DFT results

Compound & Symmetry & Functional & Result \\
\hline
Nb1 O12 P2 S1 Sc1 & Cc, #9 & a learned potential, harmonic, on a structure that the potential relaxed and DFT didn't & frequency of the softest zone-centre optic mode with a machine-learning interatomic potential (negative when imaginary) 24 1/cm; MLIP highest zone-center phonon frequency without the non-analytical correction 1367 1/cm; lowest cell-doubling zone-boundary phonon frequency (MLIP, imaginary modes shown as negative) 7 1/cm; MLIP minimum phonon frequency ω$_{min}$ (negative if imaginary, otherwise 0) 0 1/cm; phonon ω$_{max}$ (MLIP) 1367 1/cm; average vibrational frequency calculated with a machine-learned force field 518 1/cm \\
Nb3In & Pm-3n & a learned potential, harmonic, on a structure that the potential relaxed and DFT didn't & frequency of the softest zone-centre optic mode with a machine-learning interatomic potential (negative when imaginary) 50 1/cm; MLIP highest zone-center phonon frequency without the non-analytical correction 199 1/cm; lowest cell-doubling zone-boundary phonon frequency (MLIP, imaginary modes shown as negative) -52 1/cm; MLIP minimum phonon frequency ω$_{min}$ (negative if imaginary, otherwise 0) -52 1/cm; phonon ω$_{max}$ (MLIP) 199 1/cm \\